Calculations on an O atom (bonded to 2 Ga and 1 Zn; 3.24 Å from the defect) at an O vacancy holding one H (charge -1; as H on metal; the missing O was bonded to 2 In and 1 Ga; nearest metals Zn at 1.7 Å, In at 2.0 Å, In at 2.5 Å, Zn at 3.0 Å and Ga at 3.5 Å) in InGaZnO<sub>4</sub> quenched into the amorphous state at 270 K ps⁻¹ with r2SCAN (remark: such values missed their lab check; a learned potential made the glass; it may ionize in a larger cell; metals trap two of the electrons, and in HSE06 such forms are almost never as stable as charge +1) yield a quadrupole coupling C_Q of ¹⁷O of 5.40 MHz and a field-gradient asymmetry η of 0.22.

Calculations on an O atom (bonded to 2 In and 1 Ga; to 2 In and 2 Ga without the defect; 3.82 Å from the defect) at an O vacancy (charge +2; the missing O was bonded to 1 In, 2 Ga and 1 Zn; nearest metals Ga at 2.1 Å, Ga at 2.2 Å, In at 2.7 Å, Ga at 3.0 Å and Zn at 3.1 Å) in amorphous In-Ga-Zn oxide (In:Ga:Zn = 2:1:1) with r2SCAN (remark: such values missed their lab check; a learned potential made the glass; includes a lasting rearrangement of the glass) yield a quadrupole coupling C_Q of ¹⁷O of 3.71 MHz and a field-gradient asymmetry η of 0.58.